Computed values

When orthorhombic BaGa₂Sn₄ (No. 65) is calculated with r2SCAN, the electrons per atom (filled shells, Sn 5s) is 1.5, the band centre from the Fermi level (filled shells, Sn 5s) is -6.85 eV, the electrons per atom (filled shells, Sn 5p) is 2.6 and the band centre from the Fermi level (filled shells, Sn 5p) is -2.95 eV.

We ran r2SCAN on D024 HfPd₃ and found that its unscreened plasma energy of free electrons is 2.91 eV, its least unscreened plasma energy over polarisations is 2.72 eV, its lowest plasmon is 9.84 eV, its sunlight absorbed by an opaque piece is 47 %, its daylight through a 10 nm film is 11 % and its width of hyperbolic range is 0.00 eV.

When tetragonal gallium phosphide (No. 136) is calculated with r2SCAN, the mean Bader charge (Ga) is 0.92 e and the mean Bader charge (P) is -0.92 e.

When orthorhombic Ta₃AuN (No. 63) is calculated with r2SCAN, the bulk modulus is 245 GPa.

When C15H12Br2O (Cc) is calculated with r²SCAN+rVV10, the distance to the next valence band is 0.00 eV.

We ran r²SCAN+rVV10 on triclinic C₁₄H₁₀N₆ (No. 2) and found that its bulk over shear modulus is 2.64, its longitudinal sound speed is 3.75 km/s, its transverse sound speed is 1.88 km/s, its mean sound speed is 2.11 km/s, its Debye temperature is 294 K and its minimum lattice thermal conductivity is 0.92 W/(m K).

When tetragonal RbLi₂VSe₄ (No. 121) is calculated with HSE06, the theoretical band gap is 1.8 eV.

We ran r2SCAN on tetragonal Sc₃Pd₂Pt (No. 123) (remark: metallic, and in good metals electrons carry most of the heat) and found that its bulk over shear modulus is 3.08, its longitudinal sound speed is 4.71 km/s, its transverse sound speed is 2.24 km/s, its mean sound speed is 2.52 km/s, its Debye temperature is 287 K and its minimum lattice thermal conductivity is 0.75 W/(m K).

When Pt2B (P21/c) is calculated with r2SCAN, the interband ε2 (0.5 eV) is 53, the interband ε2 (0.75 eV) is 37, the interband ε2 (1 eV) is 31, the interband ε2 (1.25 eV) is 30, the interband ε2 (1.5 eV) is 23 and the interband ε2 (2 eV) is 18.

We ran r2SCAN on monoclinic Ca₂ZnSi₂ (No. 12) and found that its states at the Fermi level is 0.27 per eV per atom.

We ran r²SCAN+U on orthorhombic LiAgCo₂F₈ (No. 65) and found that its largest spin moment within a sphere is 3.01 μB.

We ran r2SCAN on hexagonal Gd₂OSeF₂ (No. 176) and found that its nearest neighbours (Gd–O) is 2.28 Å, its nearest neighbours (Gd–F) is 2.39 Å and its nearest neighbours (Gd–Se) is 3.05 Å.

When triclinic KTlFe₂Br₈ (No. 2) is calculated with r²SCAN+U+rVV10 shifted to the HSE06 gap, the refractive index at 589 nm (at 26° from b) is 1.98, the refractive index at 589 nm (at 51° from c) is 2.03 and the refractive index at 589 nm (at 41° from c) is 2.06.

When MgPd5In2 (I4/mmm) is calculated with r2SCAN, the interband ε2 (3 eV) is 7.9 and the interband ε2 (5 eV) is 5.7.

We ran r2SCAN on rhombohedral Mg₁₂Ga₆Sn (No. 148) and found that its mean interband ε2 from 800 to 2500 nm is 91.

We ran r²SCAN+rVV10 on triclinic C₆H₁₃N₁₅O₅ (No. 2) and found that its electrons per atom (filled shells, C 2p) is 2.1, its band centre from the valence band top (filled shells, C 2p) is -6.54 eV, its electrons per atom (filled shells, H 1s) is 0.5, its band centre from the valence band top (filled shells, H 1s) is -7.55 eV, its electrons per atom (filled shells, O 2p) is 4.6 and its band centre from the valence band top (filled shells, O 2p) is -3.30 eV.